{"compound": "antifluorite magnesium plumbide", "system": "(1 1 0) surface, 9.8 Å thick layer", "method": "PBE", "remark": "doubtful", "work function [eV]": 3.61}
{"compound": "AgCuIn4", "space_group": "I422", "system": "(1 0 0) surface, 6.8 Å thick layer", "method": "r2SCAN", "work function [eV]": 4.24}
{"compound": "Fe3MnPtNi", "space_group": "P4mm", "system": "(1 1 0) surface, 5.4 Å thick layer", "method": "r2SCAN", "work function [eV]": 4.66}
{"compound": "CaCdPb", "space_group": "P-62m", "system": "(10-10) surface, 13.3 Å film", "method": "PBE", "work function [eV]": 2.66}
{"compound": "trigonal tellurium", "system": "(10-11) surface, 11.6 Å thick layer", "method": "revPBE+D3(BJ)", "work function [eV]": 5.06, "observed": "Te (P3121): work function 4.73 eV (thermal work function)"}
{"compound": "LuRu2Si2", "space_group": "I4/mmm", "system": "(1 0 0) surface, 6.2 Å thick layer", "method": "PBE", "work function [eV]": 4.42}
{"compound": "SnSi2CGe2", "space_group": "Cm", "system": "(0 1 0) surface, 5.5 Å thick layer", "method": "PBE", "work function [eV]": 4.44}
{"compound": "ZrTiFe2H2", "space_group": "Amm2", "system": "(0 1 0) surface, 9.0 Å thick layer", "method": "PBE", "work function [eV]": 3.46}
{"compound": "Cu2TlTe2", "space_group": "I4/mmm", "system": "(1 0 0) surface, 7.8 Å thick layer", "method": "PBE", "work function [eV]": 4.84}
{"compound": "CrTiHfN3", "space_group": "Imm2", "system": "(010) surface, 8.6 Å film", "method": "r2SCAN+rVV10", "work function [eV]": 2.86}
{"compound": "FePTe3", "space_group": "R-3", "system": "free-standing 2D crystal, 2 layers thick", "method": "rev-vdW-DF2", "remark": "doubtful", "work function [eV]": 4.77}
{"compound": "lead", "system": "(001)-oriented film, ~7 Å thick, outermost Pb replaced by Bi", "method": "r2SCAN", "work function [eV]": 4.58}